Calculated properties

When the gas-phase ion-pair formation e⁻ + MoCpMe(CO) → MoCp(CO)⁺ + CH3⁻ + e⁻ is calculated with B2GP-PLYP-D3(BJ)//ωB97X-D3(BJ) (remark: not checked against measurements; a ground state's spin is unsure), the thermochemical threshold energy at 0 K is 8.84 eV.
We ran B2GP-PLYP-D3(BJ)//ωB97X-D3(BJ) on the gas-phase ion-pair formation e⁻ + Mo(EtCp)(CO)2(NO) → Mo(EtCp)(CO)2⁺ (rearranged) + NO⁻ + e⁻ (remark: not checked against measurements; a ground state's spin is unsure) and found that its thermochemical threshold energy at 0 K is 10.61 eV.
When the gas-phase dissociative ionization e⁻ + InMe(OiPr) → In(OiPr)⁺ + CH3 + 2 e⁻ is calculated with B2GP-PLYP-D3(BJ)//ωB97X-D3(BJ) (remark: not checked against measurements), the thermochemical threshold energy at 0 K is 8.81 eV.
We ran B2GP-PLYP-D3(BJ)//ωB97X-D3(BJ) on the dissociation of an isolated AlH2(OH) molecule into AlH(OH) and H⁻ upon capture of a free electron (remark: not checked against measurements) and found that its thermochemical threshold energy at 0 K is 3.00 eV.
When the gas-phase dissociative electron attachment e⁻ + VCl3(NMe2) → VCl2(NMe2)⁻ + Cl is calculated with ωB97M-V//ωB97X-D3(BJ) (remark: not checked against measurements), the thermochemical threshold energy at 0 K is 1.29 eV.
When gas-phase negative ion formation via e⁻ + CF3CH2CHF2 → CHF2CH2CF2⁻ + F (parent molecule: 1,1,1,3,3-pentafluoropropane) is calculated with PBE0-D3(BJ)//ωB97X-D3(BJ) (remark: not checked against measurements), the thermochemical threshold energy at 0 K is 4.22 eV.
When the gas-phase dissociative ionization e⁻ + SiH2(NMe3) → SiH2⁺ + NMe3 + 2 e⁻ is calculated with PBE0-D3(BJ)//ωB97X-D3(BJ) (remark: not checked against measurements), the thermochemical threshold energy at 0 K is 10.39 eV.
When the gas-phase reaction e + SnH2(OH2) → SnH(OH2) + H⁺ + 2e is calculated with CCSD(T)//ωB97X-D3(BJ) (remark: not checked against measurements), the thermochemical threshold energy at 0 K is 16.35 eV.
We ran PBE0-D3(BJ)//ωB97X-D3(BJ) on the gas-phase dissociative ionization e⁻ + Si(allyl)Me3 → SiMe3⁺ + allyl + 2 e⁻ (remark: not checked against measurements) and found that its thermochemical threshold energy at 0 K is 9.31 eV.
When the gas-phase ion-pair formation e⁻ + ZrF(OH)3 → ZrF(OH)2⁺ + OH⁻ + e⁻ is calculated with B2GP-PLYP-D3(BJ)//ωB97X-D3(BJ) (remark: not checked against measurements), the thermochemical threshold energy at 0 K is 10.55 eV.
When the dissociation of an isolated GaH3 molecule into GaH2 and H⁻ upon capture of a free electron is calculated with ωB97M-V//ωB97X-D3(BJ) (remark: not checked against measurements), the thermochemical threshold energy at 0 K is 2.64 eV.
We ran CCSD(T)//ωB97X-D3(BJ) on dissociative attachment (e + CuF → Cu + F⁻, gas phase) (remark: not checked against measurements) and found that its thermochemical threshold energy at 0 K is 0.91 eV.
When the gas-phase ion-pair formation e⁻ + BBr3(NCMe) → BBr2(NCMe)⁺ + Br⁻ + e⁻ (NCMe: acetonitrile) is calculated with r2SCAN-D4//ωB97X-D3(BJ) (remark: not checked against measurements), the thermochemical threshold energy at 0 K is 5.92 eV.
When the gas-phase dissociative electron attachment e⁻ + 4-FC6H4NH2 → C6H6N (SMILES Nc1cc[c]cc1) + F⁻ (parent molecule: 4-fluoroaniline) is calculated with B2GP-PLYP-D3(BJ)//ωB97X-D3(BJ) (remark: not checked against measurements), the thermochemical threshold energy at 0 K is 2.05 eV.
We ran CCSD(T)//ωB97X-D3(BJ) on gas-phase negative ion formation via e⁻ + SnH2(CO) → SnH(CO)⁻ + H (remark: not checked against measurements) and found that its thermochemical threshold energy at 0 K is 1.31 eV.
We ran PBE0-D3(BJ)//ωB97X-D3(BJ) on electron-impact ion-pair formation from gas-phase IrOI giving IrO⁺ and I⁻ (remark: not checked against measurements; a ground state's spin is unsure) and found that its thermochemical threshold energy at 0 K is 9.12 eV.
We ran ωB97M-V//ωB97X-D3(BJ) on the ionizing electron–Fe(C4H6)(CO)2 collision in the gas phase that yields the Fe(C4H6)(CO) cation, a neutral CO fragment and 2 free electrons (ligand: butadiene) (remark: not checked against measurements; a ground state's spin is unsure) and found that its thermochemical threshold energy at 0 K is 7.46 eV.
We ran CCSD(T)//ωB97X-D3(BJ) on the gas-phase ion-pair formation e⁻ + BMe3(AsH3) → BMe2(AsH3)⁺ + CH3⁻ + e⁻ (remark: not checked against measurements) and found that its thermochemical threshold energy at 0 K is 9.30 eV.
When electron-attachment-induced OAc loss from gas-phase Rh(OAc)2 giving Rh(OAc)⁻ is calculated with r2SCAN-D4//ωB97X-D3(BJ) (remark: not checked against measurements; a ground state's spin is unsure), the thermochemical threshold energy at 0 K is 2.95 eV.
When the gas-phase dissociative ionization e⁻ + SiH2ClI → SiH2I + Cl⁺ + 2 e⁻ is calculated with ωB97M-V//ωB97X-D3(BJ) (remark: not checked against measurements), the thermochemical threshold energy at 0 K is 17.63 eV.
We ran B2GP-PLYP-D3(BJ)//ωB97X-D3(BJ) on the gas-phase ion-pair formation e⁻ + BH3(NHMe2) → BH2(NHMe2)⁺ + H⁻ + e⁻ (remark: not checked against measurements) and found that its thermochemical threshold energy at 0 K is 8.92 eV.
We ran CCSD(T)//ωB97X-D3(BJ) on electron-impact ion-pair formation from gas-phase InClBr2 giving InBr2⁺ and Cl⁻ (remark: not checked against measurements) and found that its thermochemical threshold energy at 0 K is 7.93 eV.
We ran PBE0-D3(BJ)//ωB97X-D3(BJ) on the ionizing electron–MoF5(NCO) collision in the gas phase that yields the MoF5 cation, a neutral NCO fragment and 2 free electrons (remark: not checked against measurements) and found that its thermochemical threshold energy at 0 K is 12.53 eV.
We ran B2GP-PLYP-D3(BJ)//ωB97X-D3(BJ) on the gas-phase dissociative ionization e⁻ + AlMe2(AsH3) → AlMe(AsH3) + CH3⁺ + 2 e⁻ (remark: not checked against measurements) and found that its thermochemical threshold energy at 0 K is 11.82 eV.